DFT results

W₂GeSi₃ [No. 11] was studied in DFT-PBEsol, where its K0 equals 221 GPa.